[MACE-MPA-0 (machine-learned potential)] MoCo₂Cu (I4/mmm, tetragonal): elastic constant C44 = 142.0 GPa, Poisson's ratio (Hill average) = 0.298, longitudinal speed of sound in a polycrystal = 6.348 km/s, transverse speed of sound in a polycrystal = 3.406 km/s, elastic Debye temperature = 495.5 K
[r²SCAN] Bi₂LaInO₆ (R3, rhombohedral): calculated smallest direct gap = 3.452 eV
[SevenNet-0 (machine-learned potential)] Cr₄N (Pm-3m, cubic): lowest optical phonon at the zone centre (negative if imaginary) = 62.04 cm⁻¹
[r²SCAN] KScS₂ (P6₃/mmc, hexagonal): hole mass (harmonic mean over directions) = 0.601 m_e